NaMnInCl₆ [#102] | r²SCAN+U+rVV10 | effective mass of holes in the c direction 14 m_e
Y3FeGa3Sn2 [P-62m] | r2SCAN meta-GGA | magnetic moment per atom 0.00 Bohr magnetons per atom